{"compound": "LaIrO3", "space_group": "Pnma", "system": "(130) surface", "method": "DFT (r2SCAN)", "remark": "may be polar", "surface energy per unit area [J/m2]": 1.61}
{"compound": "PdPtSe2", "space_group": "P42/m", "method": "DFT (r2SCAN)", "modulus of elasticity in shear [GPa]": 32, "Young's modulus (Y) [GPa]": 87}
{"compound": "Ra2Ba2O(O2)3", "space_group": "P2/m", "method": "r2SCAN+rVV10", "modulus of elasticity in shear [GPa]": 38, "Young's modulus (Y) [GPa]": 97}
{"compound": "K2Ag8MnAl5F28", "space_group": "P4/m", "method": "hybrid DFT (HSE06)", "calculated E_g (direct) [eV]": 3.10}
{"compound": "argutite (germanium oxide)", "method": "r2SCAN+rVV10", "calculated electronic band gap [eV]": 2.57, "experimental value": "band gap 4.68 eV (rutile)"}
{"compound": "TaNb2O6", "space_group": "P21/c", "method": "DFT (r2SCAN)", "bulk modulus B_0 [GPa]": 201}
{"compound": "RaNbO3", "space_group": "P63/mmc", "method": "r2SCAN+rVV10", "ρ_calc [g/cm3]": 8.38, "energy relative to the most stable decomposition products [meV/atom]": 25, "atomization energy per atom [eV/atom]": 6.47, "electronic DOS g(E_F) [per eV per atom]": 0.23}
{"compound": "Li11RhMo6O24", "space_group": "P1", "system": "(1-10) surface", "method": "DFT (r2SCAN)", "surface energy per unit area [J/m2]": 0.46}